We ran rev-vdW-DF2 on CH3CH2I* dissociation to CH2CH2I* and H* on the PhEt-covered Mo(110) surface (1.7 PhEt/nm²) (1.75 nm² cell, PhEt: ethylbenzene) (remark: the layer rearranges into a higher form than its reference, and a lower one may exist; the search may have missed a lower arrangement of the layer; the saddle is mainly another motion than the bond's breaking; a reactant or product has no intact minimum; further bonds break past the saddle) and found that its d(C–H) at the transition state for the bond being cleaved is 1.18 angstrom, its ν‡ (magnitude of the imaginary frequency, fixed slab) is 42 1/cm, its net atomic Bader charges summed over the adsorbate in the transition state is -0.47 e and its ZPE(TS) − ZPE(reactant state) is -0.08 eV.
When the reaction Rh(Me-amd)(CO)2* → Rh(CH3NC(CH3)NCH2)(CO)2* + H* on Rh(111) precovered with 6.4 CH3 per nm² (1.57 nm² cell, Me-amd: N,N'-dimethylacetamidinate) is calculated with rev-vdW-DF2, the d(C–H) at the transition state for the bond being cleaved is 1.56 angstrom, the ν‡ (magnitude of the imaginary frequency, fixed slab) is 858 1/cm, the net atomic Bader charges summed over the adsorbate in the transition state is -0.32 e and the ZPE(TS) − ZPE(reactant state) is -0.20 eV.
When HCOOH* → COOH* + H* on acac-precovered Ir(111) (1.9 acac/nm²) (1.61 nm² cell, acac: acetylacetonate) is calculated with rev-vdW-DF2, the d(C–H) at the transition state for the bond being cleaved is 1.19 angstrom, the ν‡ (magnitude of the imaginary frequency, fixed slab) is 120 1/cm, the net atomic Bader charges summed over the adsorbate in the transition state is -0.44 e and the ZPE(TS) − ZPE(reactant state) is -0.07 eV.